Calculated properties

* sodium ruthenium oxide NaRu2O4 (#62): DFT-r2SCAN main component Vzz of the EFG tensor at Na -0.21 ×10²¹ V/m², η of the EFG at Na 0.61, unsigned quadrupole coupling constant (QCC) of Na 0.538 MHz, highest zero-field quadrupole resonance frequency of the Na nuclei 0.285 MHz
* Mg-Ga-Al compound Mg2GaAl (#12): DFT-r2SCAN main component Vzz of the EFG tensor at Ga -3.14 ×10²¹ V/m², η of the EFG at Ga 0.38, unsigned quadrupole coupling constant (QCC) of Ga 13.0 MHz, highest zero-field quadrupole resonance frequency of the Ga nuclei 6.64 MHz, main component Vzz of the EFG tensor at Al -0.46 ×10²¹ V/m², η of the EFG at Al 0.14